First-principles data

formula & symmetry & method & result \\
\hline
BeCu2SiTe4 & I-42m, tetragonal & r2SCAN+rVV10 & E(VB) − E(VB−1) 0.00 eV \\
GaFeNi2 & P4/mmm, tetragonal & r²SCAN & plasma frequency 5.29 eV; vF,rms 5.74 ×10⁵ m/s; product of resistivity and mean free path 11.3 ×10⁻¹⁶ Ω m²; lowest Drude plasma frequency 5.25 eV; max. plasma freq. 5.31 eV; ρλ along the most favorable axis 9.43 ×10⁻¹⁶ Ω m² \\
W3B2 & Immm, orthorhombic & r²SCAN & CIE 1976 lightness 80; a* value 1; b* (CIELAB color) 5; C*ab 6 \\
Ga2TeSe2 & Cc, monoclinic & r2SCAN+rVV10 & distance to the convex hull 29 meV per atom; atomisation energy per atom 3.36 eV per atom; calculated density 5.23 g/cm³; energy of formation including the spin-orbit interaction -0.567 eV per atom \\
Rh5Mg4Y & P4/mmm, tetragonal & r²SCAN & modulus of rigidity 58.8 GPa; Young modulus 152 GPa; Poisson's ratio 0.29; calculated density 7.37 g/cm³; bulk modulus of elasticity 123 GPa; universal anisotropy index A^U 0.09 \\
CuIr3Y4 & P4/mmm, tetragonal & r²SCAN & shortest Y–Ir bond length 2.96 Å; shortest Y–Cu bond length 2.98 Å \\
MoSr3O6 & P1, triclinic & r²SCAN & distance to the convex hull 0.0 meV per atom; atomisation energy per atom 5.68 eV per atom; calculated density 5.31 g/cm³ \\
Bi4AgPt3Sr2 & P-4m2, tetragonal & r2SCAN+rVV10 & DOS(EF) (with SOC) 0.33 per eV per atom \\
PbNiGdLi & F-43m, cubic & r²SCAN & enthalpy of formation -0.4 eV per atom \\
ScAuSrS3 & P21/m, monoclinic & r²SCAN & density of states at the Fermi energy 0.021 per eV per atom \\
Co6MgAsP3 & Amm2, orthorhombic & r²SCAN & orbital-resolved DOS at EF for Co 3d (eV⁻¹ per Co atom) 0.56; orbital-resolved DOS at EF for As 4s (eV⁻¹ per As atom) 0.029; orbital-resolved DOS at EF for As 4p (eV⁻¹ per As atom) 0.21; orbital-resolved DOS at EF for P 3p (eV⁻¹ per P atom) 0.18 \\
CuMg3Sr & Pm-3m, cubic & r²SCAN & enthalpy of formation 0.0 eV per atom \\